Calculated properties

Compound	System	Method	Remark	Result
Ge diffusion in bulk Ru	-	DFT-PBEsol	the same calculation in r2SCAN missed its lab check	E_a (diffusion, incl. any defect formation) 4.74 eV
N diffusion along the coincidence interface of Rh(111) with N-terminated wurtzite AlN(000-1)	periodic interface cell with 4:3 surface cells, 30° between the lattices, AlN strain -0.1% × -0.1%	DFT-PBEsol	the same calculation in r2SCAN missed its lab check; an idealized interface	[-101] diffusion activation energy, migration plus any defect formation 1.15 eV; [1-21] diffusion activation energy, migration plus any defect formation 1.15 eV; activation energy difference relative to bulk diffusion, along the easiest direction -0.24 eV; activation energy in the easiest direction minus the bulk value, plus the segregation energy -0.54 eV